First-principles data

compound, symmetry, experiment, method, result
silicon(IV) oxide, "C2/m, #12", "SiO2 (amorphous): electron mass 0.5 m_e (film, tunnelling effective mass, thermally grown thin oxide, Fowler-Nordheim tunnelling)", r2SCAN, electron mass (at 6° from c) 0.66 m_e; electron mass (along b) 0.67 m_e; electron mass (at 6° from the normal to the bc plane) 0.74 m_e
C6H6NNaO3S, "P2_1/c, #14", -, r²SCAN+rVV10, mean Bader basin volume (Na) 8.4 Å³; mean Bader basin volume (C) 11.5 Å³; mean Bader basin volume (O) 16.7 Å³; mean Bader basin volume (N) 15.2 Å³; mean Bader basin volume (H) 6.0 Å³; mean Bader basin volume (S) 5.0 Å³
Cs3Mo2O6F3, "P6_3/mmc, #194", -, r²SCAN shifted to the HSE06 gap, refractive index at long wavelengths 1.77; electronic permittivity 3.13; refractive index at 589 nm 1.80; birefringence at long wavelengths 0.198; birefringence at 589 nm 0.219; Abbe number 35
YPdPt2Si2, P-3m1, -, r2SCAN, volume 16.9 Å³ per atom
TbPdGa intermetallic, "Pnma, #62", -, r2SCAN, formation energy -0.95 eV per atom
strontium lanthanum phosphide SrLa5P6, "C2/m, #12", -, r²SCAN+rVV10, bulk modulus 71 GPa
Pd6InAl, P4/mmm, -, r2SCAN, mean Bader charge (Pd) -0.44 e; mean Bader charge (In) 0.84 e; mean Bader charge (Al) 1.77 e
CaWB3, P21/m, -, r2SCAN, states at the Fermi level per eV per atom of its element (Ca 3d) 0.27; states at the Fermi level per eV per atom of its element (W 5d) 0.55; states at the Fermi level per eV per atom of its element (B 2p) 0.088